- CuPd(110)/NaF(001): r2SCAN+rVV10 with HSE06 band edges n-type Schottky barrier height 4.45 eV
- CuAl₂/c-BN(001) metal-semiconductor junction: r2SCAN with HSE06 band edges (remark: this method failed its lab check) n-type Schottky barrier height 2.72 eV, p-type Schottky barrier height 3.06 eV
- Bi in place of Ge or Si at the interface of NiSi0.5Ge0.5(10-1) on Si0.5Ge0.5(111), 1.88×10¹⁴ per cm²: DFT-HSE06 (remark: an idealized interface; the same calculation in r2SCAN failed its lab check) ΦBn 0.43 eV, hole barrier height 0.49 eV
- BaMoO₄(001) [I4₁/a] covered by Mo(110) [Im3̄m]: r2SCAN+rVV10 with HSE06 band edges (remark: this method failed a lab check: a barrier's change between two metals on one substrate) n-type Schottky barrier height 1.00 eV, p-type Schottky barrier height 4.53 eV